compound	symmetry	case	theory	remark	result	experiment
CdZn2S2Se	Imm2, no. 44	(1 0 0) facet, film thickness 6.0 Å	revPBE	-	electron affinity 3.4 eV	-
Cd3Ag3Sn2	Pmm2, no. 25	-	DFT-PBE	-	lattice parameter a 4.788 angstrom; lattice constant b 6.075 angstrom; lattice constant c 6.088 angstrom; D_calc 8.423 g/cc; mean NN distance 2.977 angstrom; mean Cd–neighbor distance (12 nearest neighbors) 3.166 angstrom	-
CsRbSnF6	P3m1	(11-20) surface, 6.2 Å film	revPBE	-	ionization energy 7.5 eV	-
ordered W0.25Mo0.75	R-3m, no. 166	(0001) facet, film thickness 5.5 Å	EAM (force field)	-	surface energy σ 2.9 J m-2	-
Si2CGe	P3m1, no. 156	As_C defect, 1 out of 9	DFT-PBE	-	substitution energy -0.8 eV	-
Rb2PdAgF6	I4/mmm, no. 139	(1 0 0) facet, film thickness 6.1 Å	DFT-r2SCAN	-	work function 5.5 eV	-
ordered Ga0.5Al0.5Sb0.5As0.5	R3m, no. 160	-	WC	doubtful: it includes the strain energy of another functional's geometry	formation enthalpy -0.2 eV per atom	-
Nb5VN3	Cm, no. 8	(0 1 0) facet, film thickness 4.6 Å	PET-OMat-S (machine-learned potential)	-	surface energy σ 2.4 J m-2	-
ordered SnS1.25Se0.75	P1, no. 1	S_i⁰ defect, 24-atom supercell, elemental reference states	PBE+D3(BJ)	doubtful	formation energy 1.3 eV	-
ordered Zr0.5Ti0.5Si2	Amm2, no. 38	(0 1 0) facet, film thickness 7.2 Å	DFT-PBEsol	-	surface energy σ 2.1 J m-2	-
InTaO4	-	thin (001)-oriented layer, thickness ≈ 8 Å, Te substituted for the outermost O	DFT-PBE	-	electron affinity 4.5 eV	-
alpha-Li3BN2	-	Ge_B defect, 1 out of 4	DFT-r2SCAN	-	substitution energy 4.7 eV	-
Nb3W2C2N3	P3m1, no. 156	-	TPSS	-	formation enthalpy -0.7 eV per atom	-
CuPt-ordered In0.5Ga0.5P	R3m, no. 160	(11-20) facet, film thickness 6.0 Å	DFT-PBEsol	-	theoretical Eg 0.4 eV	bulk In0.5Ga0.5P (CuPt-ordered, R3m): band gap = 1.85 eV (298 K, ordered alloy, smallest gap observed)
FeCoPd	I4mm, no. 107	(1 1 0) facet, film thickness 3.9 Å	DFT-PBEsol	-	total magnetic moment per atom 1.8 μ_B/atom	-
3R-MoSSe	-	atomically thin sheet, 4 monolayers	PBE+D3(BJ)	doubtful	work function 5.7 eV	-